ligand substitution [In(NO3)2(H2O)4]⁺ + NO3⁻ → [In(NO3)3(H2O)3] + H2O in aqueous solution, ligand, in any protonation state: nitrate by ωB97M-V/SMD//B3LYP-D4 with 12 explicit outer waters (remark: this method missed its lab check; the method's mean absolute error on like measurements is 1.8 log units; a species may have a lower form) => log10 of the binding constant at 25 °C -1.1, standard Gibbs energy of reaction at 25 °C 6.1 kJ/mol
the aqueous equilibrium [Ag(H2O)5]⁺ + Cl⁻ ⇌ [AgCl(H2O)2] + 3 H2O by ωB97M-V/SMD//B3LYP-D4 with no outer waters (remark: this method missed its lab check; the method's mean absolute error on like measurements is 8.1 log units; a structure keeps a stray imaginary mode) => log10 of the binding constant at 25 °C 12.7, standard Gibbs energy of reaction at 25 °C -72.3 kJ/mol
reaction [Al(H2O)6]³⁺ + NCS⁻ ⇌ [Al(NCS)(H2O)5]²⁺ + H2O in aqueous solution, ligand, in any protonation state: thiocyanate by ωB97M-V/SMD//B3LYP-D4 with no outer waters (remark: this method missed its lab check; the method's mean absolute error on like measurements is 8.1 log units) => log10 of the binding constant at 25 °C 7.3, standard Gibbs energy of reaction at 25 °C -41.6 kJ/mol
the aqueous equilibrium [Cu(H2O)6]²⁺ + C3H5NO2S²⁻ ⇌ [Cu(C3H5NO2S)(H2O)3] + 3 H2O, ligand, in any protonation state: L-cysteinate by LC-ωPBE-D3(BJ)/SMD//B3LYP-D4 with no outer waters (remark: the same calculation in ωB97M-V/SMD missed its lab check; the method's mean absolute error on like measurements is 8.8 log units) => log10 of the binding constant at 25 °C 39.5
aqueous-phase reaction [Sn(H2O)5]²⁺ + C3H4N2 → [Sn(C3H4N2)(H2O)3]²⁺ + 2 H2O, ligand, in any protonation state: pyrazole by LC-ωPBE-D3(BJ)/SMD//B3LYP-D4 with no outer waters (remark: the same calculation in ωB97M-V/SMD missed its lab check; the method's mean absolute error on like measurements is 8.8 log units) => log10 of the binding constant at 25 °C 3.8
reaction [Cu(H2O)6]²⁺ + H2PO2⁻ ⇌ [Cu(H2PO2)(H2O)5]⁺ + H2O in aqueous solution, ligand, in any protonation state: hypophosphite by PBE0-D3(BJ)/SMD//B3LYP-D4 with no outer waters (remark: the same calculation in ωB97M-V/SMD missed its lab check; the method's mean absolute error on like measurements is 8.8 log units) => log10 of the binding constant at 25 °C 8.8
ligand substitution reaction [Al(H2O)6]³⁺ + NH2OH → [Al(NH2OH)(H2O)5]³⁺ + H2O in water, ligand, in any protonation state: hydroxylamine by ωB97M-V/SMD//B3LYP-D4 with 12 explicit outer waters (remark: this method missed its lab check; the method's mean absolute error on like measurements is 1.8 log units) => log10 of the binding constant at 25 °C 4.3, standard Gibbs energy of reaction at 25 °C -24.7 kJ/mol
the aqueous equilibrium [Co(H2O)6]²⁺ + SO4²⁻ ⇌ [Co(SO4)(H2O)5] + H2O, ligand, in any protonation state: sulfate by PBE0-D3(BJ)/SMD//B3LYP-D4 with no outer waters (remark: the same calculation in ωB97M-V/SMD missed its lab check; the method's mean absolute error on like measurements is 8.8 log units) => log10 of the binding constant at 25 °C 11.0
ligand substitution [Sc(HO2)2(H2O)4]⁺ + HO2⁻ → [Sc(HO2)3(H2O)3] + H2O in aqueous solution, ligand, in any protonation state: peroxide by LC-ωPBE-D3(BJ)/SMD//B3LYP-D4 with no outer waters (remark: the same calculation in ωB97M-V/SMD missed its lab check; the method's mean absolute error on like measurements is 8.8 log units) => log10 of the binding constant at 25 °C 10.0
aqueous equilibrium [Cd(HO2)2(H2O)4] + HO2⁻ ⇌ [Cd(HO2)3(H2O)2]⁻ + 2 H2O, ligand, in any protonation state: peroxide by ωB97M-V/C-PCM//B3LYP-D4 with no outer waters (remark: the same calculation in ωB97M-V/SMD missed its lab check) => log10 of the binding constant at 25 °C 10.1
reaction [Co(H2O)6]³⁺ + H3SiO4⁻ ⇌ [Co(H3SiO4)(H2O)5]²⁺ + H2O in aqueous solution, ligand, in any protonation state: silicate by r²SCAN-D4/SMD//B3LYP-D4 with no outer waters (remark: the same calculation in ωB97M-V/SMD missed its lab check; the method's mean absolute error on like measurements is 8.8 log units) => log10 of the binding constant at 25 °C 21.9
binding of F⁻ to [LaF3(H2O)5] in water to give [LaF4(H2O)3]⁻ and 2 H2O by LC-ωPBE-D3(BJ)/SMD//B3LYP-D4 with no outer waters (remark: the same calculation in ωB97M-V/SMD missed its lab check; the method's mean absolute error on like measurements is 8.8 log units) => log10 of the binding constant at 25 °C 11.5
displacement of one H2O from aqueous [ZrF(H2O)7]³⁺ by F⁻ to form [ZrF2(H2O)6]²⁺ by ωB97M-V/C-PCM//B3LYP-D4 with no outer waters (remark: the same calculation in ωB97M-V/SMD missed its lab check) => log10 of the binding constant at 25 °C 34.3
aqueous equilibrium [Ni(H2O)6]²⁺ + C10H12N2O8⁴⁻ ⇌ [Ni(C10H12N2O8)(H2O)]²⁻ + 5 H2O, ligand, in any protonation state: ethylenediaminetetraacetate by ωB97M-V/C-PCM//B3LYP-D4 with no outer waters (remark: the same calculation in ωB97M-V/SMD missed its lab check; a species may have a lower form) => log10 of the binding constant at 25 °C 57.7
reaction [Fe(H2O)6]³⁺ + C3H2O4²⁻ ⇌ [Fe(C3H2O4)(H2O)4]⁺ + 2 H2O in aqueous solution, ligand, in any protonation state: malonate by r²SCAN-D4/SMD//B3LYP-D4 with no outer waters (remark: the same calculation in ωB97M-V/SMD missed its lab check; the method's mean absolute error on like measurements is 8.8 log units) => log10 of the binding constant at 25 °C 30.2
[Ru(H2O)6]3+ + C2H6O2 = [Ru(C2H6O2)(H2O)4]3+ + 2 H2O (aqueous), ligand, in any protonation state: ethylene glycol by ωB97M-V/SMD//B3LYP-D4 with no outer waters (remark: this method missed its lab check; the method's mean absolute error on like measurements is 8.1 log units) => log10 of the binding constant at 25 °C 2.1, standard Gibbs energy of reaction at 25 °C -11.8 kJ/mol
ligand substitution [Bi(H2O)8]³⁺ + HO2⁻ → [Bi(H2O2)(OH)(H2O)4]²⁺ + 3 H2O in water, ligand, in any protonation state: peroxide by DLPNO-CCSD(T)/CBS//B3LYP-D4 plus ωB97M-V/SMD solvation with no outer waters (remark: the same calculation in ωB97M-V/SMD missed its lab check; the method's mean absolute error on like measurements is 9.5 log units) => log10 of the binding constant at 25 °C 20.9
ligand substitution [Au(H2O)2]⁺ + C3H3N2⁻ → [Au(C3H4N2)(OH)] + H2O in aqueous solution, ligand, in any protonation state: pyrazole by LC-ωPBE-D3(BJ)/SMD//B3LYP-D4 with no outer waters (remark: the same calculation in ωB97M-V/SMD missed its lab check; the method's mean absolute error on like measurements is 8.8 log units) => log10 of the binding constant at 25 °C 29.2
the aqueous equilibrium [Ni(H2O)6]²⁺ + NH2OH ⇌ [Ni(NH2OH)(H2O)5]²⁺ + H2O, ligand, in any protonation state: hydroxylamine by ωB97M-V/SMD//B3LYP-D4 with no outer waters (remark: this method missed its lab check; the method's mean absolute error on like measurements is 8.1 log units) => log10 of the binding constant at 25 °C 3.2, standard Gibbs energy of reaction at 25 °C -18.2 kJ/mol
reaction [Sn(H2O)5]²⁺ + Cl⁻ ⇌ [SnCl(H2O)3]⁺ + 2 H2O in aqueous solution by ωB97M-V/SMD//B3LYP-D4 with no outer waters (remark: this method missed its lab check; the method's mean absolute error on like measurements is 8.1 log units) => log10 of the binding constant at 25 °C 13.0, standard Gibbs energy of reaction at 25 °C -74.4 kJ/mol
[Cu(H2O)4]⁺(aq) + C6H4N3⁻(aq) ⇌ [Cu(C6H4N3)(H2O)](aq) + 3 H2O, ligand, in any protonation state: benzotriazole by PBE0-D3(BJ)/SMD//B3LYP-D4 with 12 explicit outer waters (remark: the same calculation in ωB97M-V/SMD missed its lab check; the method's mean absolute error on like measurements is 2.2 log units) => log10 of the binding constant at 25 °C 9.9
complex formation in water ([ZnCl(H2O)5]⁺ + Cl⁻ ⇄ [ZnCl2(H2O)2] + 3 H2O) by ωB97M-V/C-PCM//B3LYP-D4 with no outer waters (remark: the same calculation in ωB97M-V/SMD missed its lab check) => log10 of the binding constant at 25 °C 6.1
the aqueous equilibrium [Cu(H2O)6]²⁺ + H2NSO3⁻ ⇌ [Cu(H2NSO3)(H2O)5]⁺ + H2O, ligand, in any protonation state: sulfamate by PBE0-D3(BJ)/SMD//B3LYP-D4 with no outer waters (remark: the same calculation in ωB97M-V/SMD missed its lab check; the method's mean absolute error on like measurements is 8.8 log units) => log10 of the binding constant at 25 °C 5.1
reaction [In(H2O)6]³⁺ + HS⁻ ⇌ [In(HS)(H2O)5]²⁺ + H2O in aqueous solution, ligand, in any protonation state: sulfide by ωB97M-V/SMD//B3LYP-D4 with 12 explicit outer waters (remark: this method missed its lab check; the method's mean absolute error on like measurements is 1.8 log units) => log10 of the binding constant at 25 °C 9.7, standard Gibbs energy of reaction at 25 °C -55.4 kJ/mol